DFT results

Compound, Symmetry, Case, Theory, Remark, Result
CsNa2NbSe4, I-42m, -, PBEsol+DMFT, -, largest lasting magnetic moment of any d shell in the paramagnetic regime 0.000 μ_B; max. instantaneous d moment 1.657 μ_B
orthorhombic potassium palladium sulfide (K2PdS2), "Pbam, No. 55", -, LDA, -, structural energy difference relative to the Immm form 27.78 meV per atom
Mg3LaHf2, P4/mmm, -, vdW-DF-cx, doubtful: it includes the strain energy of another functional's geometry, E_form 0.15 eV per atom
monoclinic Ag2 Mg1 Se3 Si1 Te1, "Cm, No. 8", "50% unlike-species pairs, Cm ordering", PBEsol, -, E_form -0.33 eV per atom
tetragonal In2 N1 O1 Sc6, "P4/mmm, No. 123", -, PBEsol, without LO-TO splitting, maximum zone-center phonon frequency (no LO-TO splitting) 503 cm^-1
orthorhombic Ag1 H1 La2 O3, "Immm, No. 71", -, TASK, -, DOS near EF (about ±0.2 eV) 0.097 states/eV per atom
tetragonal intermetallic TiNb2Sn, "P42/mmc, No. 131", -, vdW-DF3-opt1, -, calculated E_gap 0.00 eV
tetragonal Be1 Cu2 Ge1 S4, "I-4, No. 82", "under biaxial strain of -1.5% in the (001) plane, other dimensions fixed", WC, -, calculated smallest valence-to-conduction band gap at the same k-point 1.283 eV